Computed values

| crystal | symmetry | method | remark | formation energy referenced to the P4/mmm phases of Ta3MnRu2 and Mo3MnRu2 [meV/atom] |
|---|---|---|---|---|
| Ta2MoMnRu2 | I4mm | PBEsol | doubtful: the cell and its end members may not have kept one structure | 33.90 |